Simulation summary

According to r2SCAN+rVV10, monolayer MoS2, after adsorbing 2.9 Cl per nm² (1.40 nm² cell) (remark: a rebuilt layer, which a real surface needn't reach; from a provisional projection; this coverage is unstable against its neighbours, or a lower structure was missed) has a mean Cl-Mo ICOHP (added Cl bonded to 1 Mo) of -4.57 eV and a mean Cl-Mo bond order ICOBI (added Cl bonded to 1 Mo) of 0.89.